{"compound": "diamond cubic Si", "space_group": "Fd-3m", "system": "defect pair of a substitutional gallium impurity and a sodium interstitial (Ga_Si–Na_i), charge 0, atom: Ga with 4 Si at 2.33 to 2.48 Å and 1 Na at 2.50 Å, part of the defect", "method": "HSE06 ΔSCF on r2SCAN geometries", "remark": "such values missed their lab check, which had only other elements; one k-point can split like atoms by about 0.3 eV", "Ga 2p core-level binding energy shift relative to substitutional Ga on the Si site in charge state -1 [eV]": 0.59}
{"compound": "In-Ga-Zn oxide (amorphous, 5:1:3 metal atomic ratio)", "system": "metal with a share of the trapped electrons at an O vacancy (charge 0)", "method": "HSE06 ΔSCF on r2SCAN geometries", "remark": "not checked against measurements; a learned potential made the glass", "ΔE_B(Ga 2p) relative to the Ga average in the defect-free film (mean of 4 sites where the atom is Ga) [eV]": -0.31, "lowest Ga 2p binding energy shift among 4 Ga sites with respect to the Ga average in the defect-free film [eV]": -0.85, "Ga 2p core-level binding energy shift relative to the Ga average in the defect-free film (maximum over 4 sites where the atom is Ga) [eV]": 0.00, "Ga 2p ΔBE spread (1σ over the 4 selected sites that are Ga) [eV]": 0.40}
{"compound": "non-crystalline HfO2 layer over a non-crystalline InGa3Zn2O8 underlayer", "system": "Ga atom (bonded to 5 O at 1.89 to 2.03 Å; 2.1 Å from the defect's centre; 2.5 Å into the amorphous InGa3Zn2O8 from the interface) at an O vacancy (charge 0; 2.5 Å into the amorphous InGa3Zn2O8 from the interface) in a stack", "method": "r2SCAN ΔSCF on HSE06 geometries", "remark": "atoms' shifts narrowly missed their lab check; one small model of the interface", "Ga 2p chemical shift relative to the same atom in the absence of the defect [eV]": 0.22}
{"compound": "a-InGaO (In:Ga = 1:1)", "system": "nearest metal to an H on metal at an O vacancy holding one H (charge -1; with two electrons trapped on metals)", "method": "HSE06 ΔSCF on r2SCAN geometries", "remark": "not checked against measurements; a learned potential made the glass; without the cell's charged background, about 0.2 eV higher per unit of positive charge; some sites may ionize in a larger cell; most sites are probably less stable than at charge +1", "ΔE_B(Ga 2p) relative to the Ga average in the defect-free film (mean of 7 sites where the atom is Ga) [eV]": -0.11, "lowest Ga 2p binding energy shift among 7 Ga sites with respect to the Ga average in the defect-free film [eV]": -0.41, "Ga 2p core-level binding energy shift relative to the Ga average in the defect-free film (maximum over 7 sites where the atom is Ga) [eV]": 0.11}